Computed values

Task: estimate the PET-OMat-S (machine-learned potential) result for CrRh2Pt3 (space group Cm, monoclinic).
Answer: modulus of rigidity (Hill average) 84.67 GPa, VRH-averaged elastic modulus E 226.5 GPa, highest Γ-point phonon frequency of the simulation cell 240.3 cm⁻¹, VRH Poisson's ratio 0.338, polycrystalline longitudinal sound velocity 4.633 km s⁻¹ and transverse elastic wave velocity in the polycrystal 2.294 km s⁻¹

Q: What does PET-MAD-S 1.6 (machine-learned potential) give for V4AlB5 (space group Amm2, orthorhombic)?
A: The modulus of rigidity (Hill average) is 159.1 GPa, the VRH-averaged elastic modulus E is 374.7 GPa, the highest Γ-point phonon frequency of the simulation cell is 879.5 cm⁻¹, the VRH Poisson's ratio is 0.178, the polycrystalline longitudinal sound velocity is 9.022 km s⁻¹ and the transverse elastic wave velocity in the polycrystal is 5.648 km s⁻¹.

Task: estimate the SevenNet-0 (machine-learned potential) result for Ag5Al7 (space group Cmmm).
Answer: modulus of rigidity (Hill average) 10.33 GPa, VRH-averaged elastic modulus E 29.85 GPa and VRH Poisson's ratio 0.444

Q: What does SevenNet-0 (machine-learned potential) give for LaAlPbGe (space group P3m1, trigonal)?
A: The modulus of rigidity (Hill average) is 5.99 GPa, the VRH-averaged elastic modulus E is 17.25 GPa, the highest Γ-point phonon frequency of the simulation cell is 231.1 cm⁻¹, the E_mix (ref. LaAlGe2 and LaAlPb2, both P-3m1) is 74.43 meV atom⁻¹, the VRH Poisson's ratio is 0.440 and the polycrystalline longitudinal sound velocity is 2.878 km s⁻¹.

Task: estimate the PET-OMAD-S+D3(BJ) (machine-learned potential) result for GaAl3As2Sb2 (space group Pm).
Answer: modulus of rigidity (Hill average) 31.67 GPa, VRH-averaged elastic modulus E 81.18 GPa, VRH Poisson's ratio 0.282, hardness (Vickers, empirical estimate) 4.782 GPa, polycrystalline longitudinal sound velocity 4.792 km s⁻¹ and transverse elastic wave velocity in the polycrystal 2.642 km s⁻¹

Q: What does DFT (PBEsol) give for LaTaN2O (space group P21/m)?
A: The modulus of rigidity (Hill average) is 40.90 GPa, the VRH-averaged elastic modulus E is 109.5 GPa, the VRH Poisson's ratio is 0.339, the polycrystalline longitudinal sound velocity is 4.894 km s⁻¹ and the transverse elastic wave velocity in the polycrystal is 2.416 km s⁻¹.

Task: estimate the SevenNet-0+D3(BJ) (machine-learned potential) result for Ba2SnGeO6 (space group P21).
Answer: modulus of rigidity (Hill average) 26.43 GPa, VRH-averaged elastic modulus E 68.05 GPa, highest Γ-point phonon frequency of the simulation cell 746.3 cm⁻¹, E_mix (ref. BaGeO3 and BaSnO3, both P212121) 16.80 meV atom⁻¹, VRH Poisson's ratio 0.287 and polycrystalline longitudinal sound velocity 4.141 km s⁻¹

Task: estimate the DFT (PBEsol) result for Ca3HfTi2Ir3Ga3 (space group Imm2, orthorhombic).
Answer: modulus of rigidity (Hill average) 53.30 GPa, VRH-averaged elastic modulus E 141.1 GPa, highest Γ-point phonon frequency of the simulation cell 309.6 cm⁻¹, E_mix (ref. CaTiIrGa and CaHfIrGa, both F-43m) -0.168 meV atom⁻¹, VRH Poisson's ratio 0.323 and polycrystalline longitudinal sound velocity 4.558 km s⁻¹

Q: What does MACE-MPA-0 (machine-learned potential) give for Zr5Mo (space group P4/mmm)?
A: The modulus of rigidity (Hill average) is 24.67 GPa, the VRH-averaged elastic modulus E is 68.35 GPa, the single-crystal elastic constant C11 is 139.0 GPa, the single-crystal elastic constant C12 is 74.48 GPa, the single-crystal elastic constant C13 is 84.80 GPa and the single-crystal elastic constant C33 is 128.8 GPa.

Q: What does DFT (r2SCAN) give for Ir5Rh4Co (space group P4/mmm, tetragonal) (remark: doubtful)?
A: The modulus of rigidity (Hill average) is 189.3 GPa, the VRH-averaged elastic modulus E is 473.3 GPa, the single-crystal elastic constant C11 is 590.2 GPa, the single-crystal elastic constant C12 is 138.3 GPa, the single-crystal elastic constant C13 is 222.5 GPa and the single-crystal elastic constant C33 is 493.4 GPa.

Task: estimate the DFT (PBEsol) result for ordered Ga0.5Al1.5NP (space group P3m1, trigonal).
Answer: modulus of rigidity (Hill average) 51.43 GPa, VRH-averaged elastic modulus E 134.2 GPa, single-crystal elastic constant C11 178.6 GPa, single-crystal elastic constant C12 71.77 GPa, single-crystal elastic constant C13 75.35 GPa and single-crystal elastic constant C33 234.4 GPa

Q: What does SevenNet-0 (machine-learned potential) give for SrTeH2F4 (space group P-1, triclinic) (remark: doubtful)?
A: The modulus of rigidity (Hill average) is 12.69 GPa, the VRH-averaged elastic modulus E is 32.86 GPa, the highest Γ-point phonon frequency of the simulation cell is 1573 cm⁻¹, the VRH Poisson's ratio is 0.295, the polycrystalline longitudinal sound velocity is 4.038 km s⁻¹ and the transverse elastic wave velocity in the polycrystal is 2.179 km s⁻¹.